Within DFT (r2SCAN), an O atom (bonded to 3 In and 1 Zn; 2.46 Å from the defect) at an O vacancy (charge +2; the missing O was bonded to 4 In; nearest metals In at 2.2 Å, In at 2.4 Å, In at 2.4 Å, In at 2.4 Å and Zn at 3.6 Å) in amorphous In-Ga-Zn-O (In:Ga:Zn = 5:1:3) (remark: not checked against measurements; a learned potential made the glass; without the cell's charged background, about 0.2 eV higher per unit of positive charge; with the core hole its sign may differ) is found to have an initial-state O 1s core-level binding energy shift relative to the O average in the defect-free film of 0.23 eV and an O 1s BE shift (initial state only, same atom, defective minus pristine) of 0.44 eV.
Within PBEsol + Boltzmann transport with a constant mean free path, WCoP [#62] (r2SCAN structure, axes b < a < c) (remark: the same calculation in r2SCAN missed its lab check; the mean Hall coefficient's sign depends on the scattering that is assumed; so anisotropic that a polycrystal's value can lie far from the mean) is found to have a low-field Hall coefficient R0 for H ∥ a at T = 295 K of 1.42 ×10⁻¹⁰ m³/C, a low-field ordinary Hall constant at 295 K for a field applied along the b direction (positive if hole-like) of -2.81 ×10⁻¹⁰ m³/C, a low-field ordinary Hall coeff. (295 K, B ∥ c, n-type negative) of -0.982 ×10⁻¹⁰ m³/C and an orientation-averaged normal Hall coefficient at 295 K (low field, negative for n-type conduction) of -0.790 ×10⁻¹⁰ m³/C.